Calculations on gaseous MoClBr4⁻ (triplet, anion of: tetrabromochloromolybdenum) with r2SCAN-D4//ωB97X-D3(BJ) (remark: the singlet is spin-contaminated, so the true gap is probably about twice this) yield a ΔE(triplet → singlet) excluding zero-point energy of 0.38 eV.
Calculations on an O vacancy (charge +1; the missing O was bonded to 1 In and 2 Ga; nearest metals Ga at 1.8 Å, Ga at 1.8 Å, In at 2.5 Å, Ga at 3.0 Å and Zn at 3.2 Å) in a-In–Ga–Zn–O with cation ratio In:Ga:Zn = 1:3:2 with HSE06 on r2SCAN geometries (remark: not checked against measurements; a learned potential made the glass; this form is never the stable one in HSE06) yield a root-mean-square width of the entire electron spin resonance spectrum arising from indium, gallium and hydrogen hyperfine interactions of 47.8 mT, a standard deviation of the full EPR spectrum due to In, Ga and H hyperfine splittings excluding the largest-contributing nucleus of 27.5 mT and a spin participation number divided by the number of atoms in the cell (N ≈ 170) of 0.044.
With ωB97M-V//ωB97X-D3(BJ), we obtain for gaseous SiCl2(SH) (name: dichloro(sulfanyl)silicon) a Si 3p component of the MO hosting the attached electron after geometry relaxation of the anion of 34 %, a Si 3s component of the MO hosting the attached electron after geometry relaxation of the anion of 28 %, a Cl 3p component of the MO hosting the attached electron after geometry relaxation of the anion of 21 %, a S 3p component of the MO hosting the attached electron after geometry relaxation of the anion of 11 % and an RMS radius of the excess-electron orbital in the relaxed anion of 2.0 angstrom.
With HSE06 on r2SCAN geometries, we obtain for an O atom (neighbours Ga at 1.83 Å (which has 4 O), Zn at 1.96 Å (4 O), In at 2.11 Å (3 O); 1.76 Å from the defect) at an O vacancy (charge +1; the missing O was bonded to 1 In, 1 Ga and 2 Zn; nearest metals Zn at 2.1 Å, Ga at 2.2 Å, In at 2.4 Å, Zn at 2.9 Å and Zn at 2.9 Å) in underdense amorphous InGaZnO4 of density 4.75 g/cm³ (remark: not checked against measurements; a learned potential made the glass; this form is never the stable one in HSE06) an isotropic ¹⁷O hyperfine constant a_iso of -75.4 MHz, a principal ¹⁷O hyperfine coupling constant of smallest magnitude of -63.6 MHz, a ¹⁷O hyperfine principal value (intermediate in magnitude) of -64.3 MHz and a principal ¹⁷O hyperfine coupling constant of largest magnitude of -98.3 MHz.
Calculations on Lu-substituted Al0.67Sc0.33N in the zinc blende structure, with a Lu cation site fraction of 12.5% (fully relaxed Al26Sc16Lu6N48 supercell, one special quasi-random structure) with r2SCAN+rVV10 yield an ECN(N) of 3.8 and a mean interatomic distance from N to its bonded neighbors of 1.983 angstrom.
With rev-vdW-DF2, we obtain for the reaction cyclo[CH2CH2CH2CHCHCH]* → chd* + H* on Si-terminated tetragonal WSi2(112) (chd: 1,3-cyclohexadiene) (remark: not checked against measurements) an energy change of the surface reaction, each species adsorbed on its own of -0.48 eV.
With transition-state theory on r2SCAN-D4//PBE0-D3(BJ), we obtain for the gas-phase reaction NiHCl → Ni + HCl (remark: not checked against measurements; the saddle lies below the separated products; a ground state's spin is unsure; the program warned about an electronic state) a log10 of the high-pressure-limit unimolecular rate constant k∞ in s⁻¹ at 200 °C of -7.9, a log10 of the high-pressure-limit unimolecular rate constant k∞ in s⁻¹ at 300 °C of -3.9 and a log10 of the high-pressure-limit unimolecular rate constant k∞ in s⁻¹ at 400 °C of -1.2.
With r2SCAN+rVV10, we obtain for the reaction O(surface) + F2(g) → 2 F(surface) + 1/2 O2(g) on initially bare monoclinic HfO2(-111), after replacing 1.5 O per nm² by 2 F each (1.31 nm² cell) (remark: not checked against measurements) a mean differential reaction energy over the range from zero to this coverage of -5.77 eV.
Calculations on Si (space group Fd-3m) (in tension along [110], other stresses relaxed) with r2SCAN yield a strain energy at 1% tensile strain of 1.1 meV per atom, a strain energy at 2.5% tensile strain of 6.6 meV per atom, a strain energy at 5% tensile strain of 25.3 meV per atom, a strain energy at 7.5% tensile strain of 54.4 meV per atom, a strain energy at 10% tensile strain of 92.2 meV per atom and a strain energy at 12.5% tensile strain of 136.9 meV per atom.
With HSE06 on r2SCAN geometries, we obtain for a Ga atom (bonded to 4 O and 1 H; to 4 O without the defect; 1.86 Å from the defect) at interstitial H (charge -1; as H on metal; nearest metals Ga at 1.6 Å, Ga at 1.9 Å, Ga at 2.6 Å, Zn at 2.7 Å and Zn at 3.2 Å) in amorphous Ga-Zn oxide (Ga:Zn = 2:1) (remark: such values missed their lab check; a learned potential made the glass; usually not the lowest form at this charge; the sign means little, as η is near 1) a C_Q(⁷¹Ga) of 27.9 MHz.
With ωB97X-D3(BJ), we obtain for the transition state of the gas-phase ligand exchange TaI5 + Al(C2H5)3 → Ta(C2H5)I4 + Al(C2H5)2I (singlet path) a magnitude of the imaginary vibrational frequency of 286 cm⁻¹ and a Hirshfeld charge of the first reactant fragment of 0.09 e.
With harmonic transition-state theory on optB88-vdW//rev-vdW-DF2, we obtain for the decomposition of surface-bound RuO2 to surface-bound RuO and O on Ru(0001) with 3.9 coadsorbed C atoms per nm² (in-plane cell area 1.02 nm²) (remark: the same calculation in rev-vdW-DF2 missed its lab check on clean surfaces' barriers; the layer rearranges into a higher form than its reference, and a lower one may exist; the search may have missed a lower arrangement of the layer) a log10 of the reverse reaction rate per site in s⁻¹ at unit coverages and 300 °C of 9.3.
Calculations on a perovskite (SrHfO3)_8 cell with 1 O missing and Al occupying 2 of the Hf positions (lowest arrangement found, stress-free, space group Amm2, pseudocubic axes a ≤ b ≤ c) with r2SCAN+rVV10 (remark: this method missed its lab check) yield a soft-mode wavenumber along a of 82 cm⁻¹, an ω_soft (E ∥ b) of 82 cm⁻¹, a wavenumber of the soft transverse optical phonon polarised along c of 132 cm⁻¹, a ratio of the soft-mode dielectric strength to the ionic permittivity along a of 0.11, a fraction of the b-axis ionic permittivity due to the soft mode of 0.11 and a soft-mode dielectric strength normalised to the sum over all polar phonons (E ∥ c) of 0.24.
Calculations on the reaction HF* → F* + H* on Ni/Si-terminated NiSi(010) (axes b < a < c) with RPBE//rev-vdW-DF2 (remark: the saddle is mainly another motion than the bond's breaking) yield an activation barrier relative to the adsorbed reactant of 0.12 eV and a TS energy vs. gas-phase reactant of 0.12 eV.
With LAK on r2SCAN geometries, we obtain for an O atom (bonded to 2 In and 1 Zn; 3.18 Å from the defect) at interstitial H (charge -1; as a hydroxyl; nearest metals Zn at 2.4 Å, Zn at 2.4 Å, Zn at 2.5 Å, Ga at 2.8 Å and In at 3.0 Å) in a-In–Ga–Zn–O with cation ratio In:Ga:Zn = 1:1:2 (remark: such values missed their lab check; a learned potential made the glass; it may ionize in a larger cell; metals trap two of the electrons, and in HSE06 such forms are almost never as stable as charge +1) a ¹⁷O quadrupolar coupling constant C_Q of 4.91 MHz.
With HSE06 (relaxed in HSE06), we obtain for O_i in a-In-Ga-Zn-O (In:Ga:Zn = 3:2:1) (at a site where it rests at charge 0 as a peroxide ion, with O bonded to In at 2.13 Å, and O bonded to In at 2.26 Å, In at 2.36 Å, In at 2.37 Å) (remark: a learned potential made the glass; not checked against measurements, and a related check on crystals missed; one site in one model) an effective correlation energy U of -1.47 eV.